PtTa₂Se₄S₂ [C2/m]; r2SCAN+rVV10; platinum 5d occupation number per atom: 8.6; centroid of the occupied Pt 5d PDOS (EF = 0): -3.51 eV; tantalum 5d occupation number per atom: 3.8; selenium 4p occupation number per atom: 4.3; centroid of the occupied Se 4p PDOS (EF = 0): -3.35 eV; sulfur 3p occupation number per atom: 4.4
AuNiMg₂ [P4/mmm]; DFT-r2SCAN; ΔHf: -0.32 eV atom⁻¹
Ca2Au3Sn [Fmmm]; DFT-r2SCAN; average volume per atom: 23.4 Å³ per atom
Ce₂PoO₂ [I4/mmm]; DFT-r2SCAN; Ce local moment: 0.93 Bohr magnetons
CuCa₂LiN₂ [P4₂/mnm]; r2SCAN shifted to the HSE06 gap; refractive index in the long-wavelength limit: 2.45; ion-clamped dielectric constant: 5.99; real refractive index (589 nm): 2.87; birefringence in the long-wavelength limit: 0.086; birefringence at 589 nm: 0.359; direct-transition absorption onset at α = 1 × 10⁴ cm⁻¹: 2.16 eV
Ba2PdCrO6 [P-3m1]; DFT-r2SCAN; electron band mass: 2.10 m0
RhNi₂Sc₈ [C2/m]; DFT-r2SCAN; nearest-neighbour bond length d(Sc–Ni): 2.49 angstrom; nearest-neighbour bond length d(Sc–Rh): 2.74 angstrom
quadruple perovskite ThMn₄Cu₃O₁₂; r2SCAN+U; Cu local moment: -0.66 Bohr magnetons; Mn local moment: 3.12 Bohr magnetons; O local moment: -0.10 Bohr magnetons